amorphous In-Ga-Zn-O (In:Ga:Zn = 1:1:2), O atom (bonded to 4 Zn; 3.08 Å from the defect) at interstitial H (charge +1; as a hydroxyl; nearest metals Zn at 2.4 Å, In at 2.6 Å, In at 2.7 Å, Zn at 2.9 Å and Zn at 3.0 Å)
functional: r²SCAN
remark: not checked against measurements; a learned potential made the glass; without the cell's charged background, about 0.2 eV higher per unit of positive charge; with the core hole its sign may differ
initial-state chemical shift of the O 1s binding energy from its mean in the defect-free film: 0.37 eV
initial-state O 1s core-level binding energy shift relative to the same atom in the defect-free structure: 0.08 eV